DFT results

crystal; symmetry; case; functional; mean transverse strain [%]
MgPb₃SnS₅; R3m; uniaxially strained by -1.2% along [0001]; r²SCAN; 0.412